Within r2SCAN, interstitial H (charge -1; with two electrons trapped on metals) in InGaZnO4 with an amorphous structure (remark: not checked against measurements; a learned potential made the glass; without the cell's charged background, about 0.2 eV higher per unit of positive charge; with the core hole its sign may differ; some sites may ionize in a larger cell; some sites aren't minima in HSE06; most sites include a lasting rearrangement of the glass; most sites are probably less stable than at charge +1) is found to have an initial-state O 1s binding energy shift (averaged over non-hydroxyl O within 4 Å of the defect, relative to the same atoms in the defect-free structure, mean of 64 sites) of -0.05 eV, an initial-state O 1s BE shift (avg. over non-OH O within 4 Å of the defect vs. same atoms without it, min. of 64 sites) of -0.40 eV and an initial-state O 1s core-level shift (CLS) in binding energy, averaged over non-OH O within a 4 Å radius of the defect versus the same atoms in the pristine host, highest among 64 defect sites of 0.31 eV.
Within r2SCAN, a Zn atom (neighbours O at 1.93, 2.18 and 2.36 Å; H at 1.53 Å; nearest metal Zn at 2.83 Å; 1.53 Å from the defect) at an O vacancy holding two H (charge 0; as two H on metals; the missing O was bonded to 1 Ga and 3 Zn; nearest metals Ga at 1.8 Å, Zn at 2.1 Å, Zn at 2.2 Å, Zn at 3.1 Å and Zn at 3.2 Å) in a-Ga-Zn-O (cation ratio Ga:Zn = 1:2) (remark: such values missed their lab check; a learned potential made the glass; includes a lasting rearrangement of the glass) is found to have a ⁶⁷Zn quadrupolar coupling constant C_Q of -52.5 MHz and a η (EFG) of 0.79.
the reactant complex of the gas-phase protolysis Ta(CH3)Cl2F2 + HF → TaCl2F3 + CH4 (singlet) was studied in ωB97X-D3(BJ), where its H-C bond distance (bond that forms during the reaction) equals 3.51 angstrom and its H-C MBO (bond formed on reaction) equals 0.00.
a single Si atom on a pristine freestanding 1H-WS2 monolayer was studied in RPBE-D3(0) on r²SCAN+rVV10 geometries (remark: barely checked against measurements; a lower state that displaces an atom of the sheet isn't counted), where its BE at the most stable site (vs. gas-phase atom, positive if bound) equals 1.41 eV.
CH2OH adsorbed on CH2CHCH2-precovered Rh(211) with 2.8 CH2CHCH2 per nm² (cell cross-section 1.07 nm^2) was studied in r²SCAN+rVV10//rev-vdW-DF2 (remark: the same calculation in rev-vdW-DF2 missed its lab check on clean surfaces; the slab's lower magnetic state isn't used), where its E_form (ref. CH4(g), H2O(g), H2(g)) equals 0.93 eV and its E_ads − E_ads(clean surface), positive if weaker equals 0.40 eV.
The band of the umbrella of CH3 bonded to O (one mode per cell) at the reacting site before the step OMe* → O* + CH3* (earlier: OMe is adsorbed alone) on clean Ru(0001) (supercell cross-section 1.0 nm²) was studied in PBEsol (remark: such values missed their lab check in r2SCAN+rVV10), where its harmonic frequency equals 1376 1/cm.
Al_C–Al_C in diamond (carbon) (charge +1, spin 1/2, about Cs symmetry, nucleus: Al with 6 C at 1.86 to 2.30 Å and 1 Al at 2.19 Å, part of the defect, 1.94 Å from the atom with the most spin) was studied in PBEsol on HSE06 geometries, where its quadrupole coupling constant CQ(²⁷Al) equals -13.0 MHz and its N↑ − N↓ in the atom's Voronoi cell equals 0.048 electrons.
Within DD-RSH-CAM, Ba on Sb's site in BiSbTe3 (space group P2/m) (an ordered alloy) (remark: this method missed its lab check) is found to have a q_max (stable charge states) of 0.00 e and a lower end of the stable charge-state range of -1 e.
Within PBEsol on HSE06 geometries, Al_Y–Al_Y in cubic yttrium(III) oxide (space group Ia-3, #206) (charge -1, spin 1/2, on the Y site with 6 O at a mean 2.28 Å and the Y site with 6 O at a mean 2.28 Å, about C1 symmetry, nucleus: Y with 6 O at 2.21 to 2.41 Å, with the most spin) (remark: hardly checked against measurements for such a metal; the orbital term is left out, and may be large; the isotropic part lacks core polarization) is found to have a ⁸⁹Y isotropic hyperfine coupling constant of -47.3 MHz and an anisotropic ⁸⁹Y hyperfine parameter b (A∥ = a + 2b) of -3.60 MHz.
Within r²SCAN ΔSCF on r²SCAN+rVV10 geometries, an F atom (bonded to 2 Al of the surface; F-surface Al 1.75 to 1.78 Å) of reacted F2 (split into 2 × F (on Al)) on non-crystalline Al2O3 carrying 7.2 fluorine atoms per nm² of surface (surface coverage 0.90 nm⁻²) (remark: not checked against measurements; one small patch, and a learned potential made the glass; the surface is metastable, as it has a lower form; other products may be lower) is found to have a ΔBE(F 1s) vs. F bonded to F in F2(g) of -1.66 eV, an initial-state contribution to the F 1s core-level shift relative to F bonded to F in gas-phase F2 of 0.11 eV and a F 1s final-state shift with respect to F bound to F in gas-phase F2 of -1.77 eV.
an B atom on the Si site of a Si dangling bond backed by three N, near the interface of Si3N4 on the polar faces of Al0.25Ga0.75N (N-face (000-1) Al0.25Ga0.75N/a-Si3N4 interface 2, 1.0 Å into the Si3N4) was studied in r2SCAN (remark: one site in one model; shallow levels aren't counted), where its stable charge from the valence band maximum to the conduction band minimum of Al0.25Ga0.75N equals 0.00 e.
Within r²SCAN+rVV10, the reaction Si-O + HBr → Si-Br + H-O of one molecule with one Si-O bond in amorphous-phase Si4O5N2 (search over bonds of this kind, lowest result) (remark: barely checked against measurements; a learned potential made the glass; probably about 0.2 eV too low, to judge by coupled cluster on molecules) is found to have a reaction barrier measured from the free molecule and the empty glass of -0.08 eV.